First-principles data

formula, symmetry, system, theory, remark, defect formation enthalpy ΔH_f [eV]
Ti5Nb3C2N6, Pm, "neutral Va_Nb defect (next to 1 C and 5 N), 32-atom cell, from the pure elements", SevenNet-l3i5 (machine-learned potential), -, 2.4
Mo8P5, Pm, "neutral Va_P defect (site 3 of 5), 26-atom cell, Mo-rich", r2SCAN+SOC, doubtful: it includes the strain energy of another functional's geometry, 1.7
C14 Laves phase BaMg2, -, "neutral Va_Mg defect (12-fold site), 36-atom cell, Ba-rich", vdW-DF3-opt2, -, 0.7
Nb2Ga3Al3, P-4m2, "neutral Ga-on-Al antisite (next to 4 Al, 4 Ga and 4 Nb), 32-atom cell, from the pure elements", WC, doubtful: it includes the strain energy of another functional's geometry, 0.2